Calculated properties

HSEsol run on intermetallic Ti2In [Cmcm, orthorhombic], under biaxial strain of -1.5% in the (001) plane finished: calculated band gap = 0.00 eV
hybrid DFT (HSE06) run on hafnium titanium oxide (HfTiO4) [P2/c, monoclinic], using the HfZrO4 cell parameters finished: calculated band gap = 4.15 eV [measured: HfTiO4 (orthorhombic, Pbcn): optical gap 3.42 eV (film, as deposited, indirect allowed transition, XPS Hf:Ti 0.48:0.52, optical absorption)]